Computed values

optB88-vdW//rev-vdW-DF2 run on acetylacetonate transfer from adsorbed Al(CH3CH(CH2)CH3)(acac) to the Al/Co-terminated CoAl(110) surface leaving adsorbed Al(CH3CH(CH2)CH3), acac: acetylacetonate (remark: this method puts whole depositions too far uphill; the program warned about an electronic state) finished: Δ_rE for separately adsorbed species = 0.69 eV
CCSD(T)//ωB97X-D3(BJ) run on SiHI2⁺ formation from gas-phase SiHBrI2 (e⁻ + SiHBrI2 → SiHI2⁺ + Br + 2e⁻) (remark: not checked against measurements) finished: thermochemical onset at 0 K = 11.05 eV
ωB97X-D3(BJ) run on formation of NbCl4 and CH3Cl from NbCl5 and CH3 via gas-phase abstraction finished: doublet TS entropy relative to isolated reactants (T = 298 K, p = 1 bar) = -122.0 J/(mol K), zero-point energy of the doublet transition state relative to the separated reactants = 9.3 kJ mol⁻¹
ωB97M-V//r²SCAN+rVV10 run on Si(100)-(2×1), with one H on each dimer atom, reaction HfCp(OMe)3 → Hf(C5H5)(OMe)2* + OMe* (opening one of the surface's Si-Si bonds; HfCp(OMe)3 = (cyclopentadienyl)trimethoxohafnium), 1.18 nm² cell (remark: r2SCAN+rVV10 missed its lab check on barriers; a lower path may exist) finished: reaction barrier from the adsorbed state = 2.00 eV, apparent activation energy relative to the separated reactants = 1.33 eV
LAK on r²SCAN geometries run on Ga2O3 in the amorphous phase, O atom (bonded to 3 Ga; 3.10 Å from the defect) at an O vacancy (charge 0; the missing O was bonded to 3 Ga; nearest metals Ga at 1.5 Å, Ga at 1.6 Å, Ga at 2.2 Å, Ga at 3.4 Å and Ga at 3.5 Å) (remark: such values missed their lab check; a learned potential made the glass) finished: C_Q (e²qQ/h) of ¹⁷O = 5.37 MHz
ωB97M-V//ωB97X-D3(BJ) run on gas-phase dissociation SbCl2(NMe2)⁻ → SbCl2 + NMe2⁻ (remark: not checked against measurements) finished: fragmentation energy at 0 K = 3.37 eV
ωB97M-V//ωB97X-D3(BJ) run on gas-phase dissociation PH2(NMe2) → PH2 + NMe2 (remark: not checked against measurements) finished: bond dissociation energy D_0 = 2.83 eV
HISS run on water impurity in amorphous InGaZnO4 (one extra H2O, in molecular form or as two OH groups), at a site beside a void where it rests at charge 0 as two hydroxyls, with O bonded to Ga at 1.83 Å, Zn at 1.92 Å, and O bonded to Ga at 1.91 Å, In at 2.11 Å, Fermi level at the conduction band minimum, against water vapour (remark: a learned potential made the glass; not checked against measurements, and a related check on crystals missed; without dispersion; one site in one model; includes a lasting rearrangement of the glass) finished: formation energy of the defect in the 0 charge state = -1.70 eV
PBEsol at r²SCAN's lattice run on α-Al2O3, (Si_Al–C_O) defect complex, defect charge -3, C1 point symmetry finished: length of the defect's C-Si bond = 1.710 Å
PBE0-D3(BJ)/SMD//B3LYP-D4 run on aqueous Ga-P scission with HCl as the etching species (GaCl2(H2O)-PH2 cluster for GaP), explicit solvation by 3 extra waters, 1 molar etchant in preassociated form, bond from metal to entering group formed first (remark: this method missed its lab check; the change with temperature is unreliable; the metal has fewer neighbors than in many solids, so may react far more easily than its film; the metal may hold too few waters; ωB97M-V's barriers on metals are below measured ones) finished: log10 of the reaction rate per bond in 1/s from the Eyring equation at 80 °C with the preassociated etchant complex at 1 M = 8.1
PBE0-D3(BJ)//ωB97X-D3(BJ) run on the gas-phase ion-pair formation e⁻ + TaMeCl4 → TaMeCl3⁺ + Cl⁻ + e⁻ (remark: not checked against measurements) finished: thermochemical onset at 0 K = 7.11 eV
r²SCAN with spin–orbit coupling run on Ag8Ca3 [Im-3m], relaxed using the r2SCAN functional finished: ballistic conductance per unit area across the (001) plane = 0.353 ×10¹⁵ S/m², ballistic conductance per unit area across the (110) plane = 0.359 ×10¹⁵ S/m², ballistic conductance per unit area across the (111) plane = 0.362 ×10¹⁵ S/m²
optB88-vdW//r²SCAN+rVV10 run on amorphous Si3N4 with 4.3 NH2 and 4.3 NH per nm², inhibitor layer of butanethiol (bound by BuSH + NH2* → C4H9S* + NH3), 1.16 nm² cell (remark: r2SCAN+rVV10 missed its lab check on layers' densities and losses; one patch of a glass that a learned potential made; the slab has a lower form; this layer may not form) finished: differential reaction energy per molecule between coverages of 0 and 0.9 nm⁻² = -0.48 eV, differential reaction energy per molecule between coverages of 0.9 and 1.7 nm⁻² = -0.48 eV, differential reaction energy per molecule between coverages of 1.7 and 2.6 nm⁻² = -0.56 eV, differential reaction energy per molecule between coverages of 2.6 and 3.4 nm⁻² = -0.07 eV
DFT-PBEsol run on a 6-atom W cluster on bare monoclinic HfO2(-111), lowest form found, unreacted with the surface (remark: the same calculation in r2SCAN+rVV10 missed its lab check; rests on an intact structure that is metastable against reacting with the surface) finished: E_b = [n E_adatom/slab − E_cluster/slab − (n − 1) E_slab]/n = 3.52 eV, energy required to detach a single atom from the cluster onto the bare surface as an isolated adatom = 4.29 eV, ΔE of fission into supported clusters of size 4 and 2 = 4.88 eV, ΔE of fission into supported clusters of size 3 and 3 = 5.56 eV
PBE0-D3(BJ)//ωB97X-D3(BJ) run on reaction IrF6(g) + e⁻ → IrF5⁺(g) + F⁻(g) + e⁻ (remark: not checked against measurements) finished: thermochemical onset at 0 K = 11.80 eV
DFT-r2SCAN run on amorphous InZnO_x (In/Zn = 5/1), O atom (bonded to 3 In and 1 Zn; 3.66 Å from the defect) at interstitial H (charge +1; as a hydroxyl; nearest metals In at 2.5 Å, In at 2.6 Å, In at 2.7 Å, In at 2.9 Å and In at 3.0 Å) (remark: such values missed their lab check; a learned potential made the glass) finished: C_Q (e²qQ/h) of ¹⁷O = 3.30 MHz, EFG asymmetry parameter η = 0.64
r²SCAN-D4//ωB97X-D3(BJ) run on gaseous Rh(acac), acac: acetylacetonate (remark: the singlet is spin-contaminated, so the true gap may be twice this; a ground state's spin is unsure) finished: S–T gap (E_singlet − E_triplet) = -6.0 kJ mol⁻¹
HSE06 on r²SCAN geometries run on ZnO (hexagonal, P63mc) with 6.25% Al occupancy on the Zn site (2.6×10²¹ cm⁻³), periodic charge-neutral doping, pristine r2SCAN lattice constants, SOC not included (remark: not checked against measurements) finished: number of free electrons per dopant atom = 1, computed host bandgap before doping = 2.514 eV
r²SCAN+rVV10 run on single Ta atom on freestanding 1H-phase WS2 monolayer with both S atoms removed from each of two neighbouring columns, transition state for permeation through the layer finished: out-of-plane distance from the center plane of the sheet = 0.47 Å, q_Bader(Ta) = 0.85 e, Hirshfeld magnetic moment of Ta = 0.31 μ_B, total magnetic moment = 1 μ_B, nearest-neighbor Ta–W distance = 2.46 Å, nearest-neighbor Ta–S distance = 2.48 Å
ωB97M-V//ωB97X-D3(BJ) run on the gas-phase reaction Hf(CH3O)(MeCp)2(CH3) + cyclo[NHSiH2NHSiH2] → Hf(NHSiH2NHSiH2OCH3)(MeCp)2(CH3), second reactant: a molecular model of a silazane ring of two Si; surface modeled: silicon nitride finished: quantum tunnelling correction factor at 100 °C from the Eckart model for the highest transition state = 1, quantum tunnelling correction factor at 200 °C from the Eckart model for the highest transition state = 1, quantum tunnelling correction factor at 300 °C from the Eckart model for the highest transition state = 1, quantum tunnelling correction factor at 400 °C from the Eckart model for the highest transition state = 1
DD-r²SCAN run on zincblende Si0.5Ge0.5, v_Si, ordered-alloy cell, N↑ − N↓ equivalent to 2 μB with defect charge -2 and 1 μB with defect charge -3 (remark: the spin is unsure; such values missed their lab check) finished: spectral width of the emission at T = 0 K (h⁺ capture, initial q = -3) = 0.09 eV
LAK on r²SCAN geometries run on amorphous oxide with a metal composition of In:Ga:Zn = 2:2:1, O atom (bonded to 3 Ga; 2.66 Å from the defect) at interstitial H (charge +1; as a hydroxyl; nearest metals Ga at 2.3 Å, Ga at 2.5 Å, Ga at 2.5 Å, In at 2.6 Å and Zn at 3.0 Å) (remark: such values missed their lab check; a learned potential made the glass) finished: C_Q (e²qQ/h) of ¹⁷O = 5.12 MHz
r²SCAN+rVV10 run on O2 adsorbed on fluorinated rutile TiO2(110), with 5.2 terminal F and 5.2 bridging F per nm², coverage 0.87 per nm², intact (remark: not checked against measurements; depends on the slab's thickness; the surface is metastable, as it has a lower form) finished: adsorption energy, defined as E(adsorbate/surface) − E(surface) − E(free adsorbate) = -0.13 eV
RPBE run on asymmetric 45.0° grain boundary (4 -4 1)/(-1 -14 10) (Σ99) in L12 Al3Sc (remark: not checked against measurements) finished: GBE = 1.03 J m-2
DFT-r2SCAN run on amorphous indium gallium zinc oxide (In:Ga:Zn = 4:2:3 in atomic ratio) with interstitial fluorine, fluoride site at q = -1, bond lengths F–Zn 2.14 Å, F–In 2.26 and 2.30 Å, Fermi level at the CBM, relative to ½F2 (remark: a learned potential made the glass; not checked against measurements; one site in one model) finished: formation energy of the defect in the -1 charge state = -3.43 eV
B2GP-PLYP-D3(BJ)//ωB97X-D3(BJ) run on the gas-phase dissociation MoH(CO) → Mo(CO) + H (remark: not checked against measurements) finished: bond dissociation energy D_0 = 2.81 eV
r²SCAN+rVV10 run on slab model of the orthorhombic Pca21 HfO2 (100) surface (free-standing, 6 cation layers), polar axis c, 1×2 cell, bare, doped with 1 Ti for Hf per 51 Å² cell, dopants in the middle layers (remark: not checked against measurements; the doped film is only metastable; the k-mesh can miss a band edge) finished: ionization energy of the surface with the higher vacuum level = 7.66 eV, ionisation energy on the lower-vacuum-level side = 7.56 eV, E_EA on the high-vacuum-level side of the film = 4.57 eV, χ (surface with lower E_vac) = 4.47 eV, computed bandgap (counting any surface states) = 3.1 eV
r²SCAN+rVV10 run on bare Ru(0001), reaction Hf(MeCp)2Me(OMe) → Hf(MeCp)2(OMe)* + Me* (Hf(MeCp)2Me(OMe) = methoxo(methyl)bis(methylcyclopentadienyl)hafnium) at a full inhibitor layer of bis(dimethylamino)dimethylsilane (bound by SiMe2(NMe2)2 → SiC6H17N2* + ½ H2; 1.9 per nm²), 1.57 nm² cell (remark: an unconfirmed saddle; the inhibitors move aside, over an unknown barrier) finished: Bader net atomic charge of the reacting Ru at the saddle point = 0.08 e, Bader net atomic charge of the reacting Hf at the saddle point = 2.11 e, Bader net atomic charge of the reacting C at the saddle point = -0.30 e
HSE06 on r²SCAN geometries run on amorphous In-Ga-Zn oxide (In:Ga:Zn = 5:1:3), O atom (bonded to 2 In and 2 Zn; 3.80 Å from the defect) at interstitial H (charge -1; as a hydroxyl; nearest metals Zn at 2.5 Å, Zn at 2.6 Å, Zn at 2.6 Å, In at 2.9 Å and In at 2.9 Å) (remark: such values missed their lab check; a learned potential made the glass; metals trap two of the electrons, and in HSE06 such forms are almost never as stable as charge +1; includes a lasting rearrangement of the glass) finished: C_Q (e²qQ/h) of ¹⁷O = 3.18 MHz
scalar-relativistic r²SCAN run on fluorine–sulfur neutral-atom pair in isolation, lowest potential curve found, separated-atom asymptote set to zero (remark: not checked against measurements) finished: V(r = 0.8 Å) = 71.55 eV, V(r = 0.9 Å) = 37.59 eV, V(r = 1 Å) = 18.62 eV, V(r = 1.1 Å) = 7.983 eV, V(r = 1.2 Å) = 2.059 eV, V(r = 1.3 Å) = -1.169 eV
HSE06 on r²SCAN geometries run on Tl-substituted SiGe (F-43m, Ge-site dopant fraction 6.25%, dopant concentration 1.5×10²¹ cm⁻³), atomically ordered alloy, neutral dopants on a regular lattice, r2SCAN cell of the dopant-free crystal, SOC off (remark: not checked against measurements) finished: L-valley energy relative to the conduction band minimum in the undoped host = 0.426 eV, change in L-valley energy upon doping, measured from the conduction band edge = 0.040 eV
scalar-relativistic r²SCAN run on iron–gold neutral-atom pair in isolation, energies in the center-of-mass system, collision at zero impact parameter, lowest state found (remark: not checked against measurements) finished: classical turning point at 1 eV = 1.824 Å, classical turning point at 3 eV = 1.740 Å, classical turning point at 10 eV = 1.577 Å, classical turning point at 30 eV = 1.363 Å, classical turning point at 100 eV = 1.097 Å, classical turning point at 300 eV = 0.868 Å